First-principles data

| compound | symmetry | functional | remark | energy of mixing from GdVO4 and DyVO4 in the I41/amd structure [meV/atom] |
|---|---|---|---|---|
| GdDyV2O8 | I-4m2 | HSE06 | doubtful: it includes the strain energy of another functional's geometry | 79.47 |